compound, system, functional, remark, isotropic In-115 hyperfine coupling of the atom with the most spin (charge state 0) [MHz]
H interstitial in the interfacial region of HfO₂ on In-terminated (001) InAs, "2.1 Å into the InAs from interface 1, the upper cation-terminated (001) face of InAs against HfO2, bonded to 1 As at charge +1, bonded to 1 In at charge -1", HSE06, one site in one model; this method missed its lab check, 4021.4